First-principles data

Compound; System; Functional; Remark; 0 K bond dissociation energy [eV]
the gas-phase dissociation PCl2Br → PClBr + Cl; -; B2GP-PLYP-D3(BJ)//ωB97X-D3(BJ); not checked against measurements; 3.15
reaction TeH(NCO)(g) → Te(NCO)(g) + H(g); -; B2GP-PLYP-D3(BJ)//ωB97X-D3(BJ); not checked against measurements; 2.48
reaction AlO2(g) → AlO(g) + O(g); -; ωB97M-V//ωB97X-D3(BJ); not checked against measurements; 3.81
gas-phase dissociation TiCl(NMe2)2 → Ti(NMe2)2 + Cl; -; ωB97M-V//ωB97X-D3(BJ); not checked against measurements; 5.15
reaction FeCl(CO)2(g) → Fe(CO)2(g) + Cl(g); -; CCSD(T)//ωB97X-D3(BJ); "not checked against measurements; a ground state's spin is unsure; spin-contaminated"; 3.99
the gas-phase dissociation SbHF → SbF + H; -; B2GP-PLYP-D3(BJ)//ωB97X-D3(BJ); not checked against measurements; 2.47
gas-phase dissociation Br2 → Br + Br; parent molecule: bromine; PBE0-D3(BJ)//ωB97X-D3(BJ); not checked against measurements; 1.97
gas-phase dissociation SiMe2(OtBu) → SiMe2 + OtBu; -; ωB97M-V//ωB97X-D3(BJ); not checked against measurements; 3.66
gas-phase dissociation InMe2(CH2Ph) → InMe(CH2Ph) + CH3; -; r2SCAN-D4//ωB97X-D3(BJ); not checked against measurements; 2.33
gas-phase dissociation RhCp(C4H6) → Rh(C4H6) + Cp; ligand: butadiene; ωB97M-V//ωB97X-D3(BJ); not checked against measurements; 4.26
the gas-phase dissociation CF3OH → CF3 + OH; parent molecule: trifluoromethanol; B2GP-PLYP-D3(BJ)//ωB97X-D3(BJ); not checked against measurements; 4.74
Mg(NH2) + NH2 dissociation channel of the isolated Mg(NH2)2 molecule; -; ωB97M-V//ωB97X-D3(BJ); not checked against measurements; 3.68